First-principles data

With LAK, we obtain for Zn7Ru9Sb8 [Fm-3m, No. 225] (DFT-r2SCAN optimised crystal structure) a ballistic-limit conductance per cross-sectional area, current crossing the (001) plane of 0.186 ×10¹⁵ S/m², a ballistic-limit conductance per cross-sectional area, current crossing the (110) plane of 0.183 ×10¹⁵ S/m² and a ballistic-limit conductance per cross-sectional area, current crossing the (111) plane of 0.187 ×10¹⁵ S/m².
Calculations on ScCd7 [Cmcm] (r2SCAN structure, axes a < c < b) with LAK yield a ballistic-limit conductance per cross-sectional area, current crossing the (001) plane of 0.415 ×10¹⁵ S/m², a ballistic-limit conductance per cross-sectional area, current crossing the (100) plane of 0.399 ×10¹⁵ S/m², a ballistic-limit conductance per cross-sectional area, current crossing the (010) plane of 0.418 ×10¹⁵ S/m², a ballistic-limit conductance per cross-sectional area, current crossing the (110) plane of 0.413 ×10¹⁵ S/m², a ballistic-limit conductance per cross-sectional area, current crossing the (101) plane of 0.408 ×10¹⁵ S/m² and a ballistic-limit conductance per cross-sectional area, current crossing the (011) plane of 0.437 ×10¹⁵ S/m².
With r2SCAN+SOC, we obtain for Cu3AsS4 [P-43m, No. 215] (DFT-r2SCAN optimised crystal structure) a ballistic-limit conductance per cross-sectional area, current crossing the (001) plane of 0.178 ×10¹⁵ S/m², a ballistic-limit conductance per cross-sectional area, current crossing the (110) plane of 0.183 ×10¹⁵ S/m² and a ballistic-limit conductance per cross-sectional area, current crossing the (111) plane of 0.179 ×10¹⁵ S/m².
Calculations on SnMg3 [P63/mmc, No. 194] (DFT-r2SCAN optimised crystal structure) with DFT-r2SCAN yield a ballistic-limit conductance per cross-sectional area, current crossing the (0001) plane of 0.725 ×10¹⁵ S/m², a ballistic-limit conductance per cross-sectional area, current crossing the (10-10) plane of 0.608 ×10¹⁵ S/m², a ballistic-limit conductance per cross-sectional area, current crossing the (11-20) plane of 0.616 ×10¹⁵ S/m² and a ballistic-limit conductance per cross-sectional area, current crossing the (10-11) plane of 0.680 ×10¹⁵ S/m².
With DFT-PBEsol, we obtain for GaSrGe [P63/mmc, No. 194] (DFT-r2SCAN optimised crystal structure) a ballistic-limit conductance per cross-sectional area, current crossing the (0001) plane of 0.333 ×10¹⁵ S/m², a ballistic-limit conductance per cross-sectional area, current crossing the (10-10) plane of 0.239 ×10¹⁵ S/m², a ballistic-limit conductance per cross-sectional area, current crossing the (11-20) plane of 0.240 ×10¹⁵ S/m² and a ballistic-limit conductance per cross-sectional area, current crossing the (10-11) plane of 0.246 ×10¹⁵ S/m².
Calculations on SrPdIn [Pnma] (r2SCAN structure, axes b < a < c) with DFT-r2SCAN yield a ballistic-limit conductance per cross-sectional area, current crossing the (001) plane of 0.273 ×10¹⁵ S/m², a ballistic-limit conductance per cross-sectional area, current crossing the (100) plane of 0.311 ×10¹⁵ S/m², a ballistic-limit conductance per cross-sectional area, current crossing the (010) plane of 0.502 ×10¹⁵ S/m², a ballistic-limit conductance per cross-sectional area, current crossing the (110) plane of 0.488 ×10¹⁵ S/m², a ballistic-limit conductance per cross-sectional area, current crossing the (101) plane of 0.303 ×10¹⁵ S/m² and a ballistic-limit conductance per cross-sectional area, current crossing the (011) plane of 0.465 ×10¹⁵ S/m².
With DFT-HSE06, we obtain for Mo3S3Br [R-3, No. 148] (DFT-r2SCAN optimised crystal structure) a ballistic-limit conductance per cross-sectional area, current crossing the (0001) plane of 0.138 ×10¹⁵ S/m², a ballistic-limit conductance per cross-sectional area, current crossing the (10-10) plane of 0.193 ×10¹⁵ S/m², a ballistic-limit conductance per cross-sectional area, current crossing the (11-20) plane of 0.192 ×10¹⁵ S/m² and a ballistic-limit conductance per cross-sectional area, current crossing the (10-11) plane of 0.171 ×10¹⁵ S/m².
With DFT-HSE06, we obtain for Sn3Hf5 [P63/mcm, No. 193] (DFT-r2SCAN optimised crystal structure) a ballistic-limit conductance per cross-sectional area, current crossing the (0001) plane of 0.331 ×10¹⁵ S/m², a ballistic-limit conductance per cross-sectional area, current crossing the (10-10) plane of 0.219 ×10¹⁵ S/m², a ballistic-limit conductance per cross-sectional area, current crossing the (11-20) plane of 0.218 ×10¹⁵ S/m² and a ballistic-limit conductance per cross-sectional area, current crossing the (10-11) plane of 0.302 ×10¹⁵ S/m².